DFT results

We ran rev-vdW-DF2 on 5-layer WS2 with AbA BcB AbA CaC AcA stacking (sites lettered from the bottom, anions in capitals) (remark: not checked against measurements; this method probably binds layers somewhat too strongly) and found that its interlayer binding energy per interface is 22.63 meV/Å².